r2SCAN meta-GGA predicts that the (001) surface of RuGeSi [P4/nmm] (21.5 Å film) has a work function φ of 4.82 eV.